First-principles data

Formula & System & Theory & Result \\
\hline
Hf(NEtMe)4 adsorbed on 4H-SiC(0001), with one H on each top Si atom & molecular adsorption, coverage 0.64 nm⁻² & r2SCAN+rVV10 & net Bader charge of the adsorbate -0.01 e; adsorption-induced change in vacuum level, ΔE$_{vac}$ -0.10 eV \\
N$_{2}$O on Ru(0001) with preadsorbed ethylbenzene (1.3 molecules/nm²) & 1.59 nm² cell, PhEt: ethylbenzene & rev-vdW-DF2 & net Bader charge of the adsorbate -1.26 e; ΔΦ (after minus before adsorption) 0.19 eV; highest harmonic vibrational frequency of the adsorbate 852 1/cm \\
CH2N(C)CHC adsorbed on Ni-terminated δ-Ni2Si(100) (axes b < a < c) & - & rev-vdW-DF2 & net Bader charge of the adsorbate -1.51 e; ΔΦ upon adsorption (1 adsorbate per 1.05 nm²) -0.18 eV; highest harmonic vibrational frequency of the adsorbate 3068 1/cm \\
α-quartz SiO$_{2}$(0001) (9.7 geminal silanols per nm²) with adsorbed SnCl$_{4}$ & molecular adsorption, coverage 0.70 nm⁻² & r2SCAN+rVV10 & net Bader charge of the adsorbate -0.03 e; adsorption-induced change in vacuum level, ΔE$_{vac}$ 0.50 eV \\